Computed values

[r²SCAN+rVV10, with independent particles] BiNiTe [P213]: imaginary refractive index k of the film at 193 nm = 1.96, refractive index n of the film at 193 nm = 1.25
[r²SCAN with independent particles and G0W0's gap, at 193 nm] cubic Al₅O₁₂Sc₃ [Ia3̄d], gap: G0W0, wavelength: 193, thickness: 500: index of refraction at λ = 193 nm (if hν is below the direct bandgap) = 2.024, birefringence Δn at 193 nm for a photon energy below the direct gap = 0.000